W2TiTa (Pmma, #51), 2 + 2 superlattice by EAM (force field) => bulk modulus K 231 GPa
Bi2AuCuSr4 (P4/nmm, #129), 2 + 2 superlattice by PET-MAD-S 1.6+D3(BJ) (machine-learned potential) => bulk modulus K 34 GPa
B2 Mo0.5W0.5, 1 + 1 superlattice by HSE06 => bulk modulus K 310 GPa
Ca2Ga4SnGe (Cmmm) by PET-OMAD-S (machine-learned potential) => bulk modulus K 51 GPa